First-principles data

| Crystal | Symmetry | Case | experiment | Method | Result |
|---|---|---|---|---|---|
| ZnCoGe2 | P4_2/mnm | - | - | DFT-r2SCAN | density 7.19 g/cm³; energy above competing phases 170 meV/atom; cohesive energy 3.38 eV/atom; states at Fermi level 0.28 per eV per atom |
| hcp Re | - | spin-unpolarized | Re (P63/mmc): density = 21.02 g/cm³ (given as specific gravity); Re (hcp, P63/mmc): cohesive energy = 8.04 eV per atom (enthalpy of sublimation) | DFT-r2SCAN | density 21.04 g/cm³; cohesive energy 7.54 eV/atom; states at Fermi level 0.71 per eV per atom |
| CoMoCl5 | C2/m | - | - | r²SCAN+U | density 3.22 g/cm³; energy above competing phases 20 meV/atom |
| ZrSrN2 | R-3m | - | - | r²SCAN+rVV10 | density 5.94 g/cm³; energy above competing phases -98 meV/atom; cohesive energy 6.02 eV/atom |
| BiMg7 | P-6m2 | - | - | r²SCAN+rVV10 | density 3.39 g/cm³; energy above competing phases 61 meV/atom; cohesive energy 1.94 eV/atom; states at Fermi level 0.38 per eV per atom |
| CuMg2 | Cmce | spin-unpolarized | - | DFT-r2SCAN | density 3.21 g/cm³; cohesive energy 2.39 eV/atom; states at Fermi level 0.381 per eV per atom |
| Fe3Co6Ge3O16 | C2 | - | - | DFT-r2SCAN | density 5.74 g/cm³; energy above competing phases 9 meV/atom; cohesive energy 5.05 eV/atom |
| SnLi4S4 | Fmm2 | - | SnLi4S4 (orthorhombic, Pnma): density = 2.552 g/cm³ (X-ray density) | DFT-PBEsol | density 2.60 g/cm³ |